We ran DFT-r2SCAN on Rb₂F₃ (space group Cmc2₁, No. 36) and found that its electron m* (∥ b) is 4.1 m_e and its electron m* (∥ c) is 16 m_e. When Y₃Ni₇Pd₂ (space group R-3m, No. 166) is calculated with DFT-r2SCAN, the zz component of the Pd electric-field-gradient tensor in its principal axis system is -6.00 ×10²¹ V/m², the quadrupole asymmetry parameter for palladium is 0.00, the magnitude of C_Q(Pd) is 95.8 MHz and the highest ν_NQR(Pd) is 28.7 MHz. We ran r2SCAN shifted to the HSE06 gap on Ba₃Hf₂O₇ (space group I4/mmm, No. 139) and found that its refractive index extrapolated to infinite wavelength is 1.98, its high-frequency dielectric constant is 3.93, its real part of the complex refractive index at 589 nm is 2.02, its optical birefringence (λ → ∞) is 0.023, its Δn at 589 nm is 0.025 and its ν_d is 41. When Zr₂TaPt (space group P4/mmm, No. 123) is calculated with DFT-r2SCAN, the ρλ along the worst axis is 13.4 ×10⁻¹⁶ Ω m². We ran DFT-r2SCAN on Y₆Zn₅Ga (space group Cmmm, No. 65) and found that its first-neighbor distance r(Y–Zn) is 3.04 Å and its first-neighbor distance r(Y–Ga) is 3.09 Å. We ran DFT-r2SCAN on NbRh6Zn5 (space group Cmmm) and found that its first-neighbor distance r(Rh–Zn) is 2.59 Å and its first-neighbor distance r(Nb–Rh) is 2.61 Å. We ran DFT-r2SCAN on NbWMo₁₄ (space group P4/mmm, No. 123) and found that its Re ε_r at 633 nm wavelength is 0.10 and its imaginary part of the dielectric function at 633 nm is 31. We ran DFT-r2SCAN on CuTi₂Se₄ (space group Fd-3m, No. 227) and found that its K_0 is 82 GPa. When Ca₅Ge₃O (space group I4/mcm, No. 140) is calculated with DFT-r2SCAN, the magnetic moment is 0.00 μB/atom. When C₁₂H₈Cl₂FeN₄ (space group P2₁/c, No. 14) is calculated with r2SCAN+rVV10, the zz component of the Fe electric-field-gradient tensor in its principal axis system is 20.0 ×10²¹ V/m², the quadrupole asymmetry parameter for iron is 0.39, the zz component of the Cl electric-field-gradient tensor in its principal axis system is -7.22 ×10²¹ V/m², the quadrupole asymmetry parameter for chlorine is 0.40, the magnitude of C_Q(Cl) is 14.3 MHz and the highest ν_NQR(Cl) is 7.31 MHz. When Ni₈Au (space group I4/mmm, No. 139) is calculated with DFT-r2SCAN, the Au magnetic moment is 0.06 Bohr magnetons. When Zr₃Cu₂Au (space group P4mm, No. 99) is calculated with DFT-r2SCAN, the DOS at E_F with SOC is 0.61 per eV per atom. We ran DFT-r2SCAN on Sr2NdCu2NbO8 (space group I4/mcm) and found that its ΔH_f is -2.59 eV/atom. When SrPd12 (space group I4/mmm) is calculated with DFT-r2SCAN, the mean Bader atomic volume of strontium is 17.2 Å^3 and the mean Bader atomic volume of palladium is 16.6 Å^3. We ran DFT-r2SCAN on Cs₃HSe₂O₈ (space group C2/c, No. 15) and found that its 2p-projected electron count per O site in the occupied bands is 4.9 and its centroid of the occupied O 2p PDOS (E_VBM = 0) is -1.69 eV. We ran DFT-r2SCAN on YZr₂Ga₉ (space group P4/mmm, No. 123) and found that its reflection dip wavelength λ_dip is 630 nm and its reflectivity at the dip wavelength is 59 %.